{"formula": "BaHfInP3", "sg": "Cmcm", "xc": "HSE06", "calculated least direct gap [eV]": 0.44}